Relaxed structures from a DFT study of these cases:
- a Ga dangling bond (backed by two As and one O) with Ge in place of the Ga near the interface of Al2O3 on cation-terminated In0.5Ga0.5As(001)
- a Ga dangling bond (backed by two As and one O) near the interface of Al2O3 on cation-terminated In0.5Ga0.5As(001)

They can include metastable forms and reference structures, such as a clean host or a free molecule. Learned potentials proposed many of the starting structures, and made any amorphous part.

A periodic cell (Al58As48Ga27GeHIn28O98, charge +1, net moment 1 μB), relaxed in r2SCAN:
261
Lattice="11.849 0 0 0 11.7451 0 0.4268 0.5867 31.418" pbc="T T T"
Ge 2.403 3.045 0.011
Ga 9.092 3.137 0.133
O 7.878 10.582 0.128
In 0.259 11.654 0.21
In 11.401 6.645 0.282
In 6.15 0.051 0.469
Ga 2.916 9.154 0.852
Ga 8.903 9.216 0.854
As 4.417 4.633 1.418
As 7.671 1.791 1.676
As 10.259 4.723 1.664
As 1.548 1.555 1.832
As 1.57 7.432 1.808
As 7.496 7.422 1.759
As 4.431 10.615 1.999
As 10.461 10.64 2.008
In 5.946 3.256 3.081
Ga 3.128 6.007 3.131
In 11.873 3.24 3.154
Ga 8.997 0.357 3.277
Ga 8.878 6.058 3.261
In 5.993 8.95 3.305
Ga 3.025 0.317 3.393
In 0.125 9.024 3.376
As 1.713 4.613 4.626
As 7.628 10.518 4.65
As 4.465 1.787 4.704
As 10.32 1.816 4.733
As 7.531 4.61 4.708
As 4.332 7.538 4.705
As 10.295 7.528 4.704
As 1.699 10.529 4.797
In 6.026 0.231 6.149
In 0.111 6.091 6.139
In 11.905 0.288 6.186
Ga 3.052 3.195 6.166
Ga 8.93 3.209 6.205
In 5.982 6.121 6.181
Ga 3.043 9.045 6.224
Ga 8.967 9.056 6.153
As 1.687 1.739 7.635
As 7.595 1.709 7.649
As 4.393 4.654 7.645
As 10.338 4.656 7.631
As 1.663 7.579 7.645
As 7.591 7.61 7.623
As 4.427 10.526 7.639
As 10.317 10.526 7.621
Ga 8.97 0.244 9.108
Ga 3.049 0.257 9.093
In 6.003 3.195 9.117
In 11.926 3.188 9.124
Ga 3.04 6.121 9.102
Ga 8.981 6.146 9.078
In 6.005 9.064 9.131
In 11.907 9.061 9.104
As 7.62 4.69 10.55
As 1.659 10.544 10.544
As 4.405 1.724 10.568
As 10.339 1.701 10.581
As 1.661 4.694 10.569
As 4.414 7.559 10.573
As 10.336 7.575 10.58
As 7.614 10.528 10.58
In 6.05 0.299 12.039
Ga 3.032 3.221 11.997
Ga 8.99 3.225 12.011
Ga 3.005 9.036 11.969
Ga 8.962 9.034 12.034
In 11.937 0.243 12.081
In 6.048 6.137 12.08
In 11.939 6.138 12.097
As 4.395 10.499 13.356
As 1.657 1.817 13.481
As 7.632 1.814 13.491
As 4.415 4.647 13.485
As 10.359 4.634 13.549
As 10.314 10.477 13.499
As 1.668 7.647 13.55
As 7.653 7.585 13.578
Ga 3.078 12.018 14.742
Ga 8.998 0.295 14.887
Ga 3.06 6.124 14.927
In 5.991 9.141 14.898
In 5.973 3.195 15.013
In 11.937 3.215 15.11
Ga 9.021 6.064 15.064
In 11.812 8.994 15.072
As 1.615 10.707 16.203
As 4.502 1.469 16.329
As 7.467 10.773 16.301
As 4.504 7.564 16.377
As 10.376 1.578 16.496
As 7.65 4.545 16.526
As 1.778 4.716 16.48
As 10.383 7.439 16.68
Ga 2.912 9.064 17.401
Ga 8.77 9.126 17.492
Ga 3.084 2.92 17.619
In 6.433 6.457 17.785
In 0.446 0.493 18.016
Ga 8.892 2.828 17.997
O 1.539 8.014 18.145
In 6.099 0.406 18.275
In 0.505 6.201 18.291
O 7.389 8.179 18.383
O 1.637 2.137 18.578
O 7.867 1.507 18.923
O 4.355 3.348 18.933
H 9.665 3.713 19.01
O 2.831 10.038 19.079
O 8.769 10.181 19.117
O 3.4 6.044 19.5
O 4.354 0.72 19.596
Al 1.374 8.998 19.58
Al 7.241 9.317 19.749
O 5.748 10.269 19.666
O 0.76 4.646 19.756
Al 4.607 4.857 19.771
O 6.1 5.848 19.784
O 11.524 9.356 19.824
O 11.689 11.781 19.952
Al 1.182 2.976 20.061
Al 10.218 10.662 20.116
Al 4.062 10.805 20.133
O 11.831 6.987 20.469
Al 4.403 2.267 20.564
Al 8.048 1.494 20.741
O 11.501 2.522 20.816
O 6.307 2.222 20.896
O 2.3 8.342 20.942
Al 3.139 6.838 20.982
O 9.611 0.514 21.114
O 2.631 2.952 21.082
Al 0.507 5.538 21.238
O 7.236 8.234 21.189
Al 6.24 6.736 21.347
Al 11.043 8.366 21.33
O 4.79 4.048 21.363
O 9.632 9.573 21.416
O 8.603 3.119 21.494
Al 11.462 0.863 21.619
O 3.226 10.642 21.792
Al 10.333 3.309 21.932
Al 6.747 3.713 21.895
O 7.381 11.951 21.924
O 2.171 5.686 21.988
O 4.593 6.957 21.978
O 4.336 1.229 22.17
O 11.008 4.93 22.222
O 6.975 5.462 22.347
O 1.282 0.945 22.386
Al 3.115 4.101 22.423
O 9.934 7.415 22.466
Al 8.532 8.579 22.487
O 0.374 9.079 22.518
Al 2.193 9.271 22.459
Al 6.019 1.12 22.597
Al 9.015 11.515 22.802
Al 2.909 12.129 22.809
O 10.898 11.479 23.043
O 11.046 2.351 23.251
O 6.558 2.728 23.353
Al 10.335 6.049 23.473
O 1.651 3.771 23.607
O 2.918 8.122 23.63
O 4.199 4.775 23.687
O 8.586 9.987 23.668
Al 1.077 2.089 23.782
Al 3.85 6.585 23.777
O 7.637 7.709 23.826
Al 11.845 10.252 23.81
O 8.864 1.186 23.962
Al 7.341 6.003 24.024
O 1.829 10.358 24.065
O 9.009 5.191 24.232
O 6.187 0.495 24.377
O 2.833 1.308 24.354
O 11.804 6.382 24.433
Al 7.356 1.807 24.599
Al 1.237 5.13 24.726
O 5.308 6.82 24.738
Al 10.354 1.693 24.88
Al 2.441 9.006 25.09
Al 8.208 8.96 25.088
O 12.133 1.498 25.244
Al 5.085 4.704 25.23
O 6.851 4.814 25.242
O 11.064 9.582 25.238
O 2.682 5.96 25.262
O 6.384 9.567 25.388
O 9.509 7.588 25.54
Al 8.576 4.157 25.699
Al 11.445 7.794 25.686
O 10.27 3.361 25.784
Al 6.099 11.247 25.844
Al 3.74 1.494 25.86
Al 5.428 8.177 25.882
O 4.677 3.058 25.963
O 7.854 2.54 26.078
O 1.286 8.336 26.213
O 3.766 8.787 26.215
O 9.804 0.526 26.282
O 1.082 4.33 26.317
O 4.605 11.84 26.553
O 8.626 9.721 26.689
Al 10.321 10.523 26.694
Al 0.784 1.083 26.841
O 4.592 5.387 26.91
Al 2.674 5.14 27.018
O 11.179 6.602 27.038
Al 9.414 6.668 27.037
O 2.439 1.531 27.119
Al 11.452 3.699 27.067
O 6.607 7.5 27.077
O 12.134 11.214 27.066
O 8.784 5.047 27.248
O 6.976 12.063 27.2
Al 8.488 1.273 27.342
Al 2.636 8.123 27.593
Al 4.93 3.689 27.72
O 11.657 2.131 27.936
O 1.956 6.473 27.995
Al 7.656 8.85 28.02
Al 5.647 6.355 28.124
O 3.178 3.845 28.217
O 10.85 9.49 28.221
Al 12.136 6.247 28.437
O 4.2 7.584 28.404
O 6.086 9.742 28.445
Al 5.451 12.119 28.352
O 4.975 2.126 28.497
O 8.909 2.656 28.525
O 6.34 4.627 28.468
O 8.897 7.475 28.451
Al 0.396 10.449 28.616
Al 3.153 1.98 28.718
Al 8.085 4.216 28.707
O 11.723 4.543 28.667
O 1.989 9.559 28.686
O 9.245 12.033 28.809
Al 10.509 1.46 29.193
O 3.729 11.943 29.15
Al 10.012 8.491 29.448
Al 5.218 8.59 29.428
O 8.45 9.497 29.52
O 6.216 7.136 29.741
O 11.463 7.216 29.678
O 11.796 11.84 29.707
Al 3.038 10.511 29.769
Al 8.078 11.152 29.781
O 6.538 12.046 29.837
Al 0.536 3.502 29.943
O 1.923 2.32 30.024
O 8.362 4.731 30.428
O 10.876 2.659 30.568
O 4.198 9.413 30.578
O 1.347 4.599 31.085
O 10.451 8.83 31.179
O 2.13 10.772 31.256
In 6.963 6.19 31.41

A periodic cell (Al58As48Ga27GeHIn28O98, charge +2), relaxed in r2SCAN:
261
Lattice="11.849 0 0 0 11.7451 0 0.4268 0.5867 31.418" pbc="T T T"
O 7.52 10.321 0.046
Ga 9.073 3.07 0.15
Ge 2.172 3.036 0.271
In 11.43 6.47 0.306
In 0.072 11.447 0.278
In 6.058 0.022 0.424
Ga 8.686 9.013 0.61
Ga 2.892 9.146 0.835
As 4.224 4.463 1.251
As 7.61 1.714 1.642
As 10.181 4.649 1.7
As 7.352 7.268 1.742
As 1.535 7.413 1.776
As 1.352 1.414 1.876
As 10.199 10.45 1.939
As 4.366 10.608 2.012
In 5.817 3.124 3.018
Ga 2.954 5.926 3.115
In 11.726 3.157 3.227
Ga 8.885 0.263 3.258
Ga 8.772 5.97 3.261
In 5.899 8.883 3.272
In 11.832 8.947 3.322
Ga 2.932 0.23 3.428
As 1.606 4.53 4.632
As 4.25 7.43 4.648
As 7.53 10.432 4.64
As 4.362 1.72 4.705
As 10.2 1.691 4.748
As 7.395 4.513 4.66
As 10.194 7.445 4.687
As 1.564 10.437 4.766
In 5.937 0.152 6.145
In 11.855 6.028 6.146
Ga 8.883 8.985 6.147
In 11.822 0.206 6.209
Ga 2.974 3.139 6.181
Ga 8.807 3.121 6.185
In 5.899 6.049 6.166
Ga 2.94 8.948 6.178
As 7.499 1.632 7.646
As 1.608 1.675 7.627
As 4.319 4.597 7.644
As 10.233 4.572 7.604
As 1.579 7.508 7.63
As 7.509 7.539 7.606
As 4.327 10.438 7.599
As 10.232 10.448 7.624
Ga 2.979 0.19 9.08
Ga 8.896 0.183 9.109
In 5.933 3.141 9.121
In 11.847 3.134 9.115
Ga 2.969 6.069 9.101
Ga 8.907 6.082 9.067
In 5.929 9.008 9.113
In 11.842 9.003 9.108
As 7.557 4.636 10.545
As 1.598 10.491 10.538
As 10.273 1.644 10.572
As 4.338 1.662 10.554
As 1.591 4.641 10.555
As 4.351 7.508 10.564
As 10.271 7.51 10.566
As 7.541 10.47 10.568
In 6.001 0.259 12.036
Ga 2.976 3.175 11.983
Ga 8.94 3.183 12.008
Ga 2.958 8.996 11.968
Ga 8.909 8.986 12.022
In 5.998 6.1 12.077
In 11.889 6.098 12.096
In 11.889 11.95 12.078
As 4.352 10.463 13.353
As 1.612 1.78 13.473
As 7.588 1.774 13.486
As 4.367 4.605 13.469
As 10.316 4.593 13.544
As 1.625 7.611 13.543
As 10.267 10.435 13.485
As 7.61 7.548 13.572
Ga 3.046 11.995 14.74
Ga 3.033 6.097 14.918
In 5.967 9.123 14.895
Ga 8.972 12.012 14.88
In 5.939 3.171 15.007
In 11.911 3.192 15.107
Ga 8.987 6.033 15.059
In 11.781 8.975 15.066
As 1.585 10.69 16.197
As 4.481 1.442 16.328
As 7.45 10.75 16.302
As 4.484 7.542 16.366
As 10.359 1.551 16.489
As 7.617 4.526 16.523
As 1.761 4.693 16.474
As 10.358 7.417 16.674
Ga 2.905 9.059 17.389
Ga 8.767 9.118 17.5
Ga 3.092 2.916 17.623
In 6.428 6.465 17.779
In 0.453 0.5 18.014
Ga 8.886 2.821 17.984
O 1.537 8.006 18.142
In 6.107 0.406 18.275
In 0.493 6.2 18.27
O 7.385 8.18 18.398
O 1.644 2.141 18.589
O 7.872 1.505 18.93
O 4.371 3.354 18.93
H 9.671 3.709 18.987
O 2.835 10.043 19.062
O 8.78 10.179 19.126
O 3.447 6.064 19.486
O 4.37 0.734 19.601
Al 1.377 8.993 19.573
O 5.756 10.278 19.672
O 0.785 4.67 19.752
Al 4.64 4.865 19.762
O 6.137 5.85 19.785
Al 7.249 9.327 19.758
O 11.531 9.375 19.823
O 11.705 11.798 19.954
Al 1.203 2.999 20.065
Al 10.229 10.68 20.117
Al 4.065 10.815 20.119
O 11.862 7.021 20.479
Al 4.418 2.28 20.567
Al 8.07 1.511 20.747
O 11.525 2.545 20.829
O 6.329 2.236 20.908
O 2.33 8.361 20.932
Al 3.179 6.863 20.962
O 9.633 0.537 21.12
O 2.656 2.985 21.082
Al 0.548 5.57 21.232
O 7.267 8.257 21.21
Al 6.277 6.753 21.337
Al 11.066 8.396 21.337
O 4.824 4.07 21.361
O 9.659 9.612 21.441
O 8.63 3.142 21.496
Al 11.489 0.882 21.609
O 3.242 10.676 21.778
Al 10.361 3.34 21.941
Al 6.778 3.74 21.888
O 2.213 5.719 21.979
O 4.631 6.995 21.967
O 7.41 11.98 21.951
O 4.352 1.258 22.184
O 11.052 4.96 22.22
O 7.023 5.491 22.347
O 1.302 0.981 22.396
Al 3.156 4.135 22.419
Al 2.226 9.302 22.437
O 9.961 7.446 22.479
Al 8.561 8.614 22.51
O 0.409 9.118 22.516
Al 6.039 1.16 22.595
Al 9.047 11.541 22.814
Al 2.924 12.15 22.824
O 10.929 11.522 23.054
O 11.07 2.402 23.279
O 6.595 2.768 23.356
Al 10.4 6.082 23.469
O 1.693 3.809 23.611
O 2.961 8.171 23.617
O 4.245 4.833 23.67
Al 3.895 6.639 23.745
O 8.628 10.018 23.698
Al 1.095 2.134 23.783
Al 11.893 10.298 23.801
O 7.68 7.741 23.87
O 8.9 1.201 23.994
Al 7.441 6.021 24.008
O 1.882 10.418 24.045
O 9.084 5.208 24.235
O 6.196 0.548 24.386
O 2.855 1.358 24.365
O 11.868 6.431 24.421
Al 7.388 1.843 24.597
Al 1.285 5.169 24.719
O 5.329 6.863 24.753
Al 10.392 1.723 24.9
Al 8.272 8.995 25.124
Al 2.506 9.071 25.069
Al 5.136 4.82 25.211
O 6.91 4.871 25.243
O 11.13 9.623 25.238
O 12.171 1.555 25.268
O 2.733 6.001 25.251
O 6.442 9.637 25.44
O 9.587 7.614 25.554
Al 8.625 4.173 25.699
Al 11.527 7.842 25.682
O 10.312 3.38 25.812
Al 6.098 11.315 25.845
Al 3.754 1.607 25.857
Al 5.498 8.223 25.88
O 4.696 3.172 25.962
O 7.881 2.564 26.089
O 1.367 8.4 26.205
O 3.844 8.88 26.187
O 9.854 0.552 26.329
O 1.122 4.397 26.327
O 4.622 11.957 26.581
O 8.724 9.726 26.735
Al 10.404 10.544 26.704
Al 0.83 1.149 26.864
O 4.658 5.508 26.917
Al 2.736 5.231 26.983
O 11.289 6.627 27.024
Al 9.529 6.658 27.025
O 2.47 1.654 27.145
Al 11.504 3.736 27.081
O 6.701 7.59 27.106
O 12.197 11.272 27.064
O 8.856 5.059 27.244
O 6.974 12.098 27.214
Al 8.507 1.272 27.361
Al 2.734 8.23 27.584
Al 4.971 3.823 27.697
O 11.719 2.18 28.005
O 2.081 6.567 27.988
Al 5.723 6.446 28.127
Al 7.873 8.791 28.083
O 3.22 3.971 28.204
O 10.999 9.459 28.194
Al 5.443 0.589 28.331
Al 0.418 6.283 28.409
O 4.334 7.768 28.384
O 5.002 2.293 28.515
O 8.975 2.669 28.512
O 6.408 4.706 28.451
O 9.048 7.422 28.478
Al 0.486 10.485 28.595
Al 3.194 2.146 28.727
Al 8.137 4.226 28.686
O 11.788 4.598 28.677
O 2.098 9.657 28.663
O 6.466 9.788 28.754
O 9.154 12.028 28.864
Al 10.463 1.451 29.189
O 3.739 12.09 29.168
Al 10.212 8.444 29.455
Al 5.349 8.661 29.51
O 8.739 9.479 29.565
Al 7.849 11.001 29.643
O 11.652 7.237 29.683
O 11.808 11.854 29.691
O 6.254 7.14 29.777
Al 3.1 10.625 29.775
O 6.487 12.194 29.794
Al 0.513 3.524 29.953
O 2.088 2.548 30.136
O 8.367 4.676 30.429
O 10.877 2.649 30.575
O 4.266 9.521 30.579
O 1.227 4.646 31.187
O 10.486 8.656 31.246
O 2.124 10.787 31.241
In 6.924 6.04 31.371

A periodic cell (Al58As48Ga27GeHIn28O98), relaxed in r2SCAN:
261
Lattice="11.849 0 0 0 11.7451 0 0.4268 0.5867 31.418" pbc="T T T"
In 0.502 0.2 0.006
Ga 9.124 3.143 0.115
In 11.542 6.394 0.117
O 7.855 10.629 0.143
In 6.092 0.119 0.443
Ge 3.715 2.575 0.613
Ga 9.007 9.326 0.81
Ga 2.914 9.181 0.856
As 4.51 4.708 1.531
As 7.702 1.783 1.664
As 10.258 4.727 1.695
As 1.753 1.719 1.848
As 1.56 7.431 1.766
As 7.579 7.491 1.76
As 10.613 10.823 1.856
As 4.444 10.619 2.021
Ga 9.079 0.358 3.223
In 6.075 3.233 3.158
In 0.074 3.286 3.15
Ga 3.067 6.079 3.181
In 0.115 9.094 3.25
Ga 8.919 6.099 3.265
In 6.028 8.963 3.29
Ga 3.049 0.316 3.441
As 7.679 10.54 4.624
As 4.509 1.796 4.738
As 10.361 1.838 4.716
As 1.728 4.639 4.676
As 4.357 7.57 4.715
As 10.342 7.595 4.678
As 7.582 4.667 4.751
As 1.69 10.522 4.79
In 0.125 6.149 6.138
Ga 8.996 9.083 6.14
In 6.085 0.235 6.151
In 11.922 0.303 6.176
Ga 3.089 3.211 6.186
Ga 8.981 3.225 6.205
In 5.989 6.152 6.199
Ga 3.059 9.072 6.222
As 1.707 1.749 7.637
As 10.367 4.693 7.635
As 7.619 7.637 7.625
As 4.453 10.548 7.638
As 10.338 10.549 7.629
As 7.635 1.73 7.655
As 4.416 4.675 7.669
As 1.688 7.608 7.661
Ga 3.072 0.274 9.094
Ga 8.994 0.262 9.117
In 6.031 3.205 9.122
In 11.949 3.209 9.119
Ga 3.054 6.141 9.116
Ga 8.996 6.166 9.083
In 6.024 9.081 9.132
In 11.923 9.083 9.111
As 4.422 1.742 10.576
As 10.361 1.725 10.588
As 1.675 4.71 10.581
As 7.638 4.707 10.559
As 4.433 7.579 10.583
As 10.351 7.594 10.589
As 7.628 10.547 10.588
As 1.678 10.564 10.552
In 6.061 0.31 12.047
Ga 3.045 3.235 12.006
Ga 9.004 3.24 12.02
Ga 3.016 9.05 11.977
Ga 8.973 9.049 12.042
In 11.951 0.26 12.087
In 6.059 6.149 12.088
In 11.946 6.151 12.106
As 4.403 10.512 13.366
As 1.667 1.832 13.492
As 7.642 1.827 13.499
As 4.424 4.662 13.496
As 10.325 10.493 13.507
As 10.367 4.648 13.562
As 7.662 7.598 13.586
As 1.676 7.66 13.559
Ga 3.082 0.282 14.754
Ga 9.001 0.304 14.897
Ga 3.062 6.133 14.939
In 5.995 9.149 14.908
In 5.978 3.204 15.023
In 11.941 3.224 15.124
Ga 9.025 6.077 15.077
In 11.815 9.003 15.083
As 1.615 10.719 16.214
As 4.506 1.476 16.337
As 7.469 10.78 16.31
As 4.504 7.574 16.387
As 10.376 1.587 16.508
As 7.653 4.554 16.536
As 1.779 4.726 16.494
As 10.386 7.447 16.693
Ga 2.907 9.07 17.412
Ga 8.767 9.13 17.504
Ga 3.079 2.919 17.627
In 6.426 6.459 17.799
In 0.432 0.489 18.039
Ga 8.886 2.827 18.015
O 1.53 8.022 18.149
In 6.093 0.404 18.292
In 0.509 6.203 18.319
O 7.388 8.18 18.392
O 1.627 2.137 18.576
O 7.863 1.503 18.931
O 4.353 3.342 18.934
H 9.653 3.722 19.022
O 2.825 10.039 19.088
O 8.761 10.184 19.124
O 3.381 6.032 19.502
O 4.344 0.712 19.597
Al 1.366 9.004 19.589
O 5.742 10.264 19.67
O 0.748 4.638 19.766
Al 4.593 4.849 19.779
O 6.083 5.844 19.786
Al 7.238 9.313 19.765
O 11.513 9.349 19.831
O 11.677 11.777 19.969
Al 1.169 2.966 20.066
Al 10.209 10.658 20.135
Al 4.057 10.799 20.148
O 11.81 6.969 20.468
Al 4.395 2.254 20.576
Al 8.03 1.48 20.756
O 11.48 2.517 20.8
O 6.293 2.209 20.898
O 2.285 8.331 20.944
Al 3.121 6.825 20.989
O 9.593 0.498 21.124
O 2.624 2.939 21.075
O 7.22 8.22 21.196
Al 0.483 5.524 21.255
Al 11.028 8.351 21.337
O 4.776 4.034 21.366
Al 6.223 6.723 21.357
O 9.611 9.553 21.414
O 8.585 3.107 21.496
Al 11.438 0.871 21.656
O 3.221 10.622 21.798
Al 10.315 3.301 21.929
Al 6.73 3.695 21.91
O 7.357 11.923 21.919
O 2.152 5.674 21.988
O 4.575 6.94 21.977
O 4.323 1.203 22.173
O 10.985 4.918 22.239
O 1.279 0.929 22.381
Al 3.097 4.087 22.425
O 6.947 5.446 22.353
O 9.924 7.399 22.47
Al 8.521 8.558 22.499
O 0.363 9.059 22.518
Al 2.18 9.255 22.469
Al 6.002 1.087 22.618
Al 8.995 11.487 22.809
Al 2.896 12.102 22.825
O 10.88 11.442 23.048
O 11.03 2.291 23.208
O 6.539 2.697 23.359
Al 10.304 6.043 23.504
O 1.628 3.749 23.578
O 2.911 8.111 23.633
O 4.185 4.751 23.689
O 8.57 9.962 23.674
Al 1.075 2.064 23.782
Al 3.83 6.565 23.796
O 7.634 7.687 23.834
Al 11.824 10.215 23.827
O 8.837 1.165 23.945
Al 7.293 5.991 24.042
O 1.817 10.341 24.063
O 8.965 5.178 24.22
O 6.174 0.464 24.392
O 2.821 1.29 24.363
O 11.783 6.355 24.449
Al 7.338 1.781 24.615
Al 1.218 5.107 24.712
O 5.308 6.808 24.725
Al 10.327 1.652 24.866
Al 8.203 8.924 25.103
Al 2.432 8.991 25.101
O 12.108 1.454 25.213
Al 5.058 4.662 25.239
O 6.817 4.78 25.239
O 2.661 5.947 25.237
O 11.034 9.535 25.239
O 6.363 9.546 25.386
O 9.505 7.538 25.578
O 10.237 3.336 25.707
Al 8.551 4.146 25.694
Al 11.444 7.746 25.754
Al 3.71 1.476 25.888
Al 5.41 8.159 25.89
Al 6.087 11.22 25.872
O 4.653 3.031 25.973
O 7.839 2.524 26.081
O 1.275 8.33 26.215
O 3.749 8.754 26.226
O 1.085 4.259 26.266
O 9.761 12.233 26.264
O 4.583 11.822 26.566
O 8.591 9.702 26.687
Al 10.295 10.498 26.685
Al 0.764 1.031 26.815
O 4.559 5.367 26.902
Al 11.432 3.627 26.988
Al 2.63 5.118 27.008
O 12.148 11.152 27.02
O 2.403 1.52 27.126
Al 9.458 6.64 27.103
O 11.213 6.58 27.118
O 6.562 7.479 27.093
O 8.748 5.04 27.238
O 6.951 12.061 27.221
Al 8.475 1.267 27.363
Al 2.59 8.082 27.607
Al 4.886 3.681 27.735
O 11.563 2.043 27.821
O 1.919 6.438 27.964
Al 7.626 8.84 28.027
Al 5.603 6.34 28.137
O 3.133 3.839 28.214
O 10.783 9.537 28.218
O 4.16 7.555 28.429
O 6.039 9.719 28.426
Al 5.398 12.133 28.362
O 4.914 2.127 28.515
O 8.848 2.658 28.537
O 11.562 4.436 28.537
O 6.302 4.621 28.485
O 8.852 7.478 28.471
Al 12.157 6.114 28.628
Al 12.219 10.434 28.601
Al 8.06 4.22 28.701
O 1.961 9.536 28.702
Al 3.063 2.02 28.753
O 9.24 12.056 28.836
Al 10.546 1.463 29.192
O 3.668 11.957 29.165
Al 5.184 8.579 29.428
Al 9.986 8.515 29.464
O 8.4 9.514 29.526
O 11.388 7.32 29.599
O 11.812 11.843 29.677
O 6.175 7.123 29.768
Al 3.012 10.501 29.767
Al 8.062 11.175 29.795
O 6.497 12.034 29.836
Al 0.555 3.687 29.946
O 1.769 2.355 30
O 8.375 4.75 30.426
O 0.959 5.283 30.495
O 10.907 2.703 30.574
O 4.183 9.418 30.583
O 10.446 8.832 31.187
O 2.149 10.825 31.272
In 7.088 6.264 31.389
